formula	symmetry	system	theory	result
Pd$_2$Te$_2$SeS	-	two-dimensional crystal	rVV10	density of states within about 0.4 eV of the Fermi energy 0.503 states/eV per atom
LiYS$_2$	I4$_1$/amd	neutral interstitial lithium, periodic cell with 32 atoms	r2SCAN meta-GGA	max. displacement of host atoms 0.619 Å
Ti5ReMo2	Pmm2	-	r2SCAN meta-GGA	mean atomic volume 16 Å³ per atom
LaNbPO	P4/nmm	(100) slab, slab thickness = 8.0 Å	SevenNet-l3i5 (machine-learned potential)	E$_{surf}$ 1.1 J/m2